HSE06 ΔSCF on r2SCAN+rVV10 geometries run on clean α-Al2O3(0001), F atom (bonded to C, and to Al of the surface) of intact adsorbed CHF3, at a coverage of 0.73/nm² (remark: its lab check passed, but had no case like this) finished: core-level F 1s binding energy (from the vacuum level of the adsorbate-free surface, calibrated to one measured line) = 694.11 eV